* clean NiAl(110) vs. a-SiO2 with 4.1 OH/nm², initial uptake of HfCl4 after the inhibitor aniline (100 Pa; a full layer wherever it stays), 10 Pa precursor partial pressure: transition-state theory on optB88-vdW//r2SCAN+rVV10 (no better than guessing on published processes) (remark: r2SCAN+rVV10 missed its lab check on sticking probabilities; first steps on ideal surfaces, not a film's selectivity; one patch of a glass that a learned potential made; the limits are for a further step that takes 1 s or no time; the slab has a lower form; this approach missed its lab check on selectivity; uptake on NiAl(110) may be too high) lower limit of log10(uptake rate on NiAl(110) / uptake rate on SiO2) at 150 °C -20.0, lower limit of log10(uptake rate on NiAl(110) / uptake rate on SiO2) at 250 °C -7.6, lower limit of log10(uptake rate on NiAl(110) / uptake rate on SiO2) at 350 °C -8.9, upper-bound log10 uptake-rate ratio NiAl(110)/SiO2 at 150 °C -14.6, upper-bound log10 uptake-rate ratio NiAl(110)/SiO2 at 250 °C 0.0, upper-bound log10 uptake-rate ratio NiAl(110)/SiO2 at 350 °C 0.1